defect complex of an oxygen vacancy and an added fluorine atom near the a-HfO2/a-In2O3 heterointerface, 5.4 angstroms inside the HfO2 (amorphous) from interface 1 by r2SCAN (remark: one site in one model; a nearby site is lower; a lower state of another sort isn't counted; a lower structure may be missing; not checked against measurements) → binding energy (positive if bound) relative to interstitial F 5.1 Å into the amorphous HfO2 (Fermi level at the VBM of amorphous In2O3) 2.84 eV, binding energy (positive if bound) relative to interstitial F 5.1 Å into the amorphous HfO2 (Fermi level at mid-gap of amorphous In2O3) 2.84 eV, binding energy (positive if bound) relative to interstitial F 5.1 Å into the amorphous HfO2 (Fermi level at the CBM of amorphous In2O3) 2.84 eV